DFT results

When the band of the Si-H stretch of SiH2 bonded to two O (2 modes per cell) at the reacting site after the step O-SiH2I* + H2O → O-SiH2(OH)* + HI (earlier: SiH2I2 binds at O-H and loses I as HI) on α-cristobalite SiO2(101) with 4.9 single silanols per nm² (1.6 nm² cell) is calculated with r²SCAN+rVV10 (remark: such values missed their lab check in r2SCAN+rVV10; the product may have lower forms), the harmonic wavenumber of the band's lowest mode is 2245 cm-1 and the harmonic wavenumber of the band's highest mode is 2265 cm-1.